## C20H14 (space group #4)
r²SCAN+rVV10 results
n(C 2p) per atom summed over filled states: 3.1
mean energy of the filled carbon 2p states measured from the valence band edge: -5.52 eV
n(H 1s) per atom summed over filled states: 0.7
mean energy of the filled hydrogen 1s states measured from the valence band edge: -6.37 eV

## MgAg2Ga6 (space group #14)
r²SCAN results
magnesium electric field gradient (Vzz): -0.77 ×10²¹ V/m²
electric field gradient asymmetry η at the magnesium nucleus: 0.28
magnitude of CQ(Mg): 3.68 MHz
highest Mg NQR frequency: 1.09 MHz
silver electric field gradient (Vzz): 3.02 ×10²¹ V/m²
electric field gradient asymmetry η at the silver nucleus: 0.96

## CeCo3B2 (space group P6/mmm)
r²SCAN results
logarithmic derivative of the magnetic moment with respect to volume: 2.53
bulk modulus: 201 GPa

## Ho5Ir2 (space group #15)
r²SCAN results
Fermi-level DOS including spin-orbit effects: 0.80 per eV per atom

## Ca6Sb3O2 (space group #139)
r²SCAN+rVV10 results
n(Sb 5s) per atom summed over filled states: 1.8
centroid of the occupied Sb 5s PDOS (EF = 0): -8.01 eV
n(Sb 5p) per atom summed over filled states: 4.8
centroid of the occupied Sb 5p PDOS (EF = 0): -0.97 eV
n(O 2p) per atom summed over filled states: 5.4
centroid of the occupied O 2p PDOS (EF = 0): -2.88 eV

## BaZnBiF (space group P4/nmm)
r²SCAN+rVV10 results
threshold photon energy ħω_ib for interband absorption: 1.84 eV
solar absorptance of an opaque sample: 64 %
VLT (10 nm film): 32 %
hyperbolic spectral bandwidth Δ(ħω): 0.08 eV
interband ε2 averaged over 800–2500 nm: 0.15

## Fr3Mn2O8 (space group #166)
r²SCAN+U results
DOS at EF: 0.53 per eV per atom

## Sc3Pd2Ag4 (space group #15)
r²SCAN results
(ρλ)_max (worst transport axis): 30.2 ×10⁻¹⁶ Ω m²

## Sr2Al3Ge (space group #187)
r²SCAN results
volume: 27 Å³ per atom

## Sc6BS5 (space group #12)
r²SCAN results
real part of the dielectric function at 633 nm: 2.4
imaginary part of the relative permittivity at 633 nm: 7.6

## sodium calcium phosphate (space group #63)
r²SCAN results
mean atoms-in-molecules (AIM) basin volume for Na: 8.5 Å^3
mean atoms-in-molecules (AIM) basin volume for Ca: 11.8 Å^3
mean atoms-in-molecules (AIM) basin volume for P: 2.8 Å^3
mean atoms-in-molecules (AIM) basin volume for O: 16.2 Å^3

## MgCr3Am4O12 (space group P-1)
r²SCAN+U results
Cr 3d partial density of states at the Fermi level per eV per Cr atom: 0.15
Am 6d partial density of states at the Fermi level per eV per Am atom: 0.029
Am 5f partial density of states at the Fermi level per eV per Am atom: 1.04
O 2p partial density of states at the Fermi level per eV per O atom: 0.099

## CaCuP2O7 (space group P21/c)
r²SCAN results
n(Cu 3d) per atom summed over filled states: 9.2
mean energy of the filled copper 3d states measured from the valence band edge: -1.94 eV
n(P 3p) per atom summed over filled states: 1.1
mean energy of the filled phosphorus 3p states measured from the valence band edge: -6.14 eV
n(O 2p) per atom summed over filled states: 5.1
mean energy of the filled oxygen 2p states measured from the valence band edge: -3.77 eV

## Sc3InGa2 (space group #123)
r²SCAN results
average net Bader charge per Sc atom: 1.31 e
average net Bader charge per In atom: -1.14 e
average net Bader charge per Ga atom: -1.40 e

## Sc2Cr3Si4 (space group #92)
r²SCAN results
mean atoms-in-molecules (AIM) basin volume for Sc: 10.5 Å^3
mean atoms-in-molecules (AIM) basin volume for Cr: 11.8 Å^3
mean atoms-in-molecules (AIM) basin volume for Si: 18.5 Å^3

## CdZnSe2 (space group #8)
r²SCAN+rVV10 results
n(Cd 4d) per atom summed over filled states: 10
mean energy of the filled cadmium 4d states measured from the valence band edge: -7.98 eV
n(Zn 3d) per atom summed over filled states: 10
mean energy of the filled zinc 3d states measured from the valence band edge: -6.38 eV
n(Se 4p) per atom summed over filled states: 5.2
mean energy of the filled selenium 4p states measured from the valence band edge: -2.30 eV

## Sr2Pd3Ge2 (space group #12)
r²SCAN results
n(Pd 4d) per atom summed over filled states: 9.4
centroid of the occupied Pd 4d PDOS (EF = 0): -3.11 eV
n(Ge 4s) per atom summed over filled states: 1.6
centroid of the occupied Ge 4s PDOS (EF = 0): -8.61 eV
n(Ge 4p) per atom summed over filled states: 3.3
centroid of the occupied Ge 4p PDOS (EF = 0): -2.74 eV

## La3NiPt2Sn3 (space group #189)
r²SCAN results
real part of the dielectric function at 633 nm: 0.88
imaginary part of the relative permittivity at 633 nm: 20

## Zr2FeSb (space group #11)
r²SCAN results
formation energy per atom: -0.4 eV/atom

## Sr3Zn3Al (space group #12)
r²SCAN results
magnetization: 0.017 T
spin polarisation P(EF): -2 %

## ZrTi5C6 (space group C2/m)
r²SCAN results
remark: metallic, and in good metals electrons carry most of the heat
K/G: 1.39
compressional wave velocity: 9.74 km/s
transverse sound velocity: 5.90 km/s
average elastic wave velocity vm: 6.53 km/s
Debye temperature (ΘD): 883 K
κph,min: 2.5 W/mK

## Nb3Ni4Ge4 (space group #71)
r²SCAN results
plasma frequency: 2.71 eV
vF,rms: 2.16 ×10⁵ m/s
resistivity–mean free path product (ρλ): 16.0 ×10⁻¹⁶ Ω m²
lowest free-carrier plasma energy: 2.42 eV
ħω_p (max): 3.04 eV
ρλ along the most favorable axis: 12.3 ×10⁻¹⁶ Ω m²

## Rb3TlCe3Se8 (space group #166)
r²SCAN+rVV10 results
magnetic moment per atom: 0.1 Bohr magnetons per atom

## C15H16N2O4S (space group P-1)
r²SCAN+rVV10 shifted to the HSE06 gap results
direct absorption edge (α = 1 μm⁻¹): 4.25 eV
calculated onset–gap separation (E_onset − E_gap): 0.03 eV
direct absorption edge (α = 10 μm⁻¹): 4.51 eV
direct optical absorption coefficient α at λ = 589 nm: 0.00 per μm
ideal solar cell efficiency for a 0.5 μm thick absorber with direct absorption only: 0.0 %